BLYP+D3 predicts that Sr4SeTe3 (No. 65) (-1.2% [100] uniaxial strain) (remark: doubtful) has a conduction-band effective mass of 0.33 m₀. WC gives RbIrS2 (No. 164) a conduction-band effective mass of 0.42 m₀.